Within HSE06, the point defect $\mathrm{Y_{i}}^{×}$ in YW$_4$O$_{12}$ [#139] (34 atoms per supercell) is found to have a DOS near E$_F$ (about ±0.4 eV) of 0.195 states/eV per atom.
Within r2SCAN, Nb$_4$NiPt$_3$Si$_8$ [#121] is found to have a DOS near E$_F$ (about ±0.4 eV) of 0.470 states/eV per atom and a mixing energy relative to NbNiSi$_2$ and NbPtSi$_2$ in the P4/nmm structure of -4.278 meV atom⁻¹.
The point defect $\mathrm{Au_{Ni}}$ in CrMn$_2$Ni [#225] (sublattice concentration 1/8) was studied in r2SCAN (remark: doubtful), where its DOS near E$_F$ (about ±0.4 eV) equals 0.763 states/eV per atom, its near-E$_F$ spin polarization equals -4.68 %, its total spin moment m$_s$ of the cell equals 43.85 μ_B and its highest spin magnetic moment among all atomic sites equals 3.493 μ_B.
Within r2SCAN, a neutral Te-on-Zr antisite (next to 12 Zr) in Zr7Te [Fm-3m] (32-atom cell) is found to have a DOS near E$_F$ (about ±0.4 eV) of 1.033 states/eV per atom.
Within LDA (VWN), Ru$_2$Al$_3$ [#139] is found to have a DOS near E$_F$ (about ±0.4 eV) of 0.351 states/eV per atom.
Tl substituting for In (3-fold site) in Ba2AgIn2 [C2/m] (1 in 12) was studied in LDA, where its DOS near E$_F$ (about ±0.4 eV) equals 0.609 states/eV per atom.
The point defect $\mathrm{Nb_{Ta}}$ in HfTaN [#129] (sublattice concentration 1/8) was studied in HSE06, where its DOS near E$_F$ (about ±0.4 eV) equals 0.346 states/eV per atom.
Ta substituting for Zr (next to 3 Bi, 3 Ga and 2 Zr) in Zr10Ga3Bi3 [P-62m] (5% Ta) was studied in HSE06, where its DOS near E$_F$ (about ±0.4 eV) equals 0.440 states/eV per atom.
An ultrathin sheet of Hf$_2$TaSe$_6$ was studied in LDA (remark: doubtful), where its DOS near E$_F$ (about ±0.4 eV) equals 0.397 states/eV per atom.
Within PBEsol, the point defect $\mathrm{Pd_{Au}}$ in NiAu$_2$ [#139] (sublattice concentration 1/18) is found to have a DOS near E$_F$ (about ±0.4 eV) of 1.289 states/eV per atom and a highest spin magnetic moment among all atomic sites of 0.109 μ_B.
The point defect $\mathrm{V_{Cu}}^{×}$ (next to 1 Ag, 3 Au, 2 Cu and 4 Sn) in AgAu$_3$Cu$_2$Sn$_2$ [#6] (32 atoms per supercell) was studied in HISS, where its DOS near E$_F$ (about ±0.4 eV) equals 0.261 states/eV per atom.
Within PBEsol, the point defect $\mathrm{Ga_{Sn}}$ (9-fold site) in Ca$_3$Ni$_2$Sn$_4$ [#12] (sublattice concentration 1/16) is found to have a DOS near E$_F$ (about ±0.4 eV) of 0.524 states/eV per atom.
Within r2SCAN, the point defect $\mathrm{Cd_{Cu}}$ in MgCu$_2$SnTe$_4$ [#111] (25% Cd doping) is found to have a DOS near E$_F$ (about ±0.4 eV) of 0.194 states/eV per atom.
Within vdW-DF3-opt2, Cu$_3$Al [#71] is found to have a DOS near E$_F$ (about ±0.4 eV) of 0.267 states/eV per atom.
antiperovskite La$_3$PbC was studied in optB86b-vdW, where its DOS near E$_F$ (about ±0.4 eV) equals 0.592 states/eV per atom.
Within HSE06, Zr$_6$C$_3$O$_2$ [#12] is found to have a DOS near E$_F$ (about ±0.4 eV) of 0.246 states/eV per atom.